Calculated properties

compound & space group & functional & remark & energy of mixing from Y2LuAlO6 and La2LuAlO6 in the R-3 structure [meV/atom] \\
\hline
AlLuYLaO$_6$ & R3 & r2SCAN+D3(BJ) & doubtful: it includes the strain energy of another functional's geometry & 5.419 \\